tetragonal MgNi3 intermetallic [P-4m2], Pd_Ni center (12-fold site), 11.1% Pd; r2SCAN; density of electronic states g(E) within roughly 0.4 eV on either side of the Fermi level 1.056 states/eV per atom